Simulation summary

compound; symmetry; system; functional; magnetic moment per atom [μ_B/atom]
MoO₆RbTe; No. 162; -; DFT-HSE06; 0.06
Hf₂MnPt₉; No. 123; antiferromagnetic order between adjacent (110) planes; DFT-r2SCAN; 0.00